At the r2SCAN+rVV10 level, a single Co adatom on Ag-substituted Mo(110) (Ag in 1/4 of the top layer) (remark: functionals disagree on its spin; the added element's arrangement is assumed) shows a distance to the nearest Mo atom (at its lowest site) of 2.40 Å, a height above the clean surface's outermost atom (at its lowest site) of 1.28 Å, a Bader charge (at its lowest site) of -0.23 e and a magnitude of its Hirshfeld spin moment (at its lowest site) of 1.91 μB.